Simulation summary

Q: What does r2SCAN+rVV10 give for a Pt$_{\mathrm{Zn}}$ center in MgZnSe$_2$ (space group P-4m2, No. 115) (ordered alloy) (remark: this charge state isn't settled)?
A: The QTAIM charge of the Pt atom with the defect in the +1 charge state is 0.20 e.